DFT results

Au2CuZn in P4/mmm was studied in GAM, where its density of states within about 0.2 eV of the Fermi level equals 0.280 states/eV per atom.
NbCo2Pb in Fm-3m was studied in MACE-MPA-0 (machine-learned potential), where its longitudinal speed of sound in a polycrystal equals 4.281 km/s, its transverse speed of sound in a polycrystal equals 1.635 km/s and its elastic Debye temperature equals 221.7 K.
RbTlHg2Sb2 in P-3m1 was studied in GGA-PBEsol, where its bulk modulus equals 26 GPa.
Within r²SCAN+rVV10, CCrN2Ti2 in Fmm2, orthorhombic (P = 8 GPa) is found to have a density of states within about 0.4 eV of the Fermi level of 0.260 states/eV per atom and a largest spin moment on one atom of 2.231 μB.
Within vdW-DF2, LaAg3Sb2 (lanthanum silver antimonide) in P-3m1, trigonal is found to have a calculated band gap of 0.00 eV.
Within r2SCAN meta-GGA, Hf3Ta2N5 (hafnium tantalum nitride) in C2/m, monoclinic (+1.2% (001) biaxial strain) is found to have a volume of 11.4 Å³ per atom.
Within optB88-vdW, C54 TiGe2 in Fddd is found to have a density of states within about 0.2 eV of the Fermi level of 0.370 states/eV per atom.
Within r2SCAN meta-GGA, the W-Ti compound WTi8 in I4/mmm, tetragonal is found to have a density of 6.140 g/cm³, a mean distance to the nearest neighbour of 2.736 Å, a lattice constant a of 9.736 Å, a lattice constant c of 3.234 Å and a mean distance from the Ti site to its 8 nearest neighbours of 2.823 Å.
HfZr3Mo2Si4 (hafnium zirconium molybdenum silicide) in Imma, orthorhombic was studied in GGA-PBEsol, where its energy of formation equals -0.86 eV per atom.
Ta2Mo4C3 (tantalum molybdenum carbide) in C2/m, monoclinic was studied in r2SCAN meta-GGA, where its calculated band gap equals 0.00 eV.
wurtzite TeZn in P63mc, hexagonal ([11-20] axis strained uniaxially by -2%) was studied in HSE06 hybrid DFT, where its mean transverse strain equals 0.524 %.
VHfPtSe6 (vanadium hafnium platinum selenide) in P3m1, trigonal was studied in r²SCAN+rVV10 (remark: doubtful: it includes the strain energy of another functional's geometry), where its energy of formation equals -0.92 eV per atom.
Within GW (G0W0 from HSE06), CdO6SiZn3 in R3m, rhombohedral is found to have a calculated band gap of 2.13 eV.
BeCd6Se7 (beryllium cadmium selenide) in R3, rhombohedral was studied in r2SCAN meta-GGA, where its hole mass (harmonic mean over directions) equals 0.278 m_e, its shear modulus (Hill average) equals 18.44 GPa, its Young's modulus (Hill average) equals 49.75 GPa, its elastic constant C11 equals 83.90 GPa and its elastic constant C12 equals 42.00 GPa.
La2AlSi (lanthanum aluminum silicide) in Amm2, orthorhombic (-1.5% (010) biaxial strain) was studied in r2SCAN meta-GGA, where its volume equals 27.0 Å³ per atom.
CsHfI3 in P63/mmc was studied in r2SCAN meta-GGA, where its density of states within about 0.2 eV of the Fermi level equals 0.520 states/eV per atom.
Within SevenNet-0 (machine-learned potential), Sr2TiPbO6 (strontium titanium lead oxide) in R-3, rhombohedral (remark: without LO-TO splitting) is found to have a top optical phonon of 689 cm⁻¹.
HfN2SiZr4 in P-6m2, hexagonal (+2.4% (0001) biaxial strain) was studied in r²SCAN+SOC, where its density of states within about 0.2 eV of the Fermi level equals 0.616 states/eV per atom, its energy relative to the unstrained cell equals 16.55 meV/atom and its mean in-plane stress, positive in tension equals 6.290 GPa.
Within PET-OMat-S (machine-learned potential), ZrFe5B2 (zirconium iron boride) in Immm, orthorhombic is found to have a volume of 11.1 Å³ per atom.
Within r2SCAN meta-GGA, ordered Al0.5Ga0.5N in P3m1, trigonal ([11-20] axis strained uniaxially by -2.4%) is found to have a calculated band gap of 2.81 eV.
Within r2SCAN meta-GGA, Cu2SiTe4Zn in Aem2, orthorhombic is found to have an energy of formation of -0.17 eV per atom.
Within HSE03, CdHgZn3Se5 (cadmium mercury zinc selenide) in Imm2, orthorhombic (+2% (001) biaxial strain) is found to have a calculated band gap of 1.29 eV.
Within rVV10, C16H6N4O4 in P21, monoclinic (P = 3 GPa) (remark: without LO-TO splitting) is found to have a top optical phonon of 3251 cm⁻¹.
MnCu14Ge (manganese copper germanide) in P4/mmm, tetragonal was studied in SevenNet-l3i5 (machine-learned potential), where its energy of formation equals 0.06 eV per atom.
the Ru-Co-Ni compound RuCo6Ni in P4/mmm, tetragonal was studied in GGA-PBEsol, where its lowest optical phonon at the zone centre (negative if imaginary) equals 156.6 cm⁻¹.
Na3RuF7 (sodium ruthenium fluoride) in Cm, monoclinic (same cell size and shape as Ag3RuF7) was studied in GGA-PBEsol, where its mean distance to the nearest neighbour equals 1.979 Å and its mean distance from the Na site to its first shell of neighbours equals 2.527 Å.
FITeZr in R3m, rhombohedral (40% unlike-species pairs, R3m ordering) was studied in vdW-DF3-opt1, where its calculated band gap equals 0.65 eV.
Ag2SSe4Sr2Zr in Cm, monoclinic was studied in LAK (remark: doubtful: it includes the strain energy of another functional's geometry), where its energy of formation equals -1.42 eV per atom.
the Fe-Co-Ni compound Fe3Co3Ni4 in P3m1, trigonal was studied in EAM (force field), where its bulk modulus equals 149 GPa.
Within GGA-PBEsol, RbYbSe2 (rubidium ytterbium selenide) in P63/mmc, hexagonal (remark: 4f levels left out) is found to have a hole mass (harmonic mean over directions) of 0.468 m_e, a shear modulus (Hill average) of 25.19 GPa, a Young's modulus (Hill average) of 62.69 GPa, an elastic constant C11 of 74.80 GPa and an elastic constant C12 of 25.28 GPa.
the Mo-Pt compound MoPt2 in Immm, orthorhombic (P = 12 GPa) was studied in PBEsol+DMFT, where its largest lasting moment of a d shell in the paramagnet equals 0.097 μB, its largest instantaneous moment of a d shell equals 1.772 μB and its mass enhancement of the quasiparticles equals 1.073.
the Pd-Ru compound PdRu6 in R-3m, rhombohedral was studied in GGA-PBEsol, where its density of states within about 0.2 eV of the Fermi level equals 1.111 states/eV per atom, its shear modulus (Hill average) equals 178.3 GPa, its Young's modulus (Hill average) equals 450.1 GPa, its elastic constant C11 equals 603.4 GPa, its elastic constant C12 equals 203.5 GPa and its elastic constant C13 equals 153.5 GPa.